* near-interface oxygen vacancy in a-HfO2/a-InGaZn4O7, 6.6 Å into the amorphous InGaZn4O7 from interface 2, at a site bonded to 1 Ga + 1 In + 2 Zn: HSE06 (remark: one site in one model; one charge is only metastable; the glass itself may hold the carrier; a lower structure may be missing; this method missed its lab check) ε(+2/+1) − E_VBM, a-InGaZn4O7 3.14 eV, trap depth below the conduction band of amorphous InGaZn4O7, +2/+1 transition -0.67 eV, ε(+2/+1) − E_VBM, a-HfO2 3.18 eV, trap depth below the conduction band of amorphous HfO2, +2/+1 transition 2.38 eV, ε(+2/0) − E_VBM, a-InGaZn4O7 2.56 eV, trap depth below the conduction band of amorphous InGaZn4O7, +2/0 transition -0.08 eV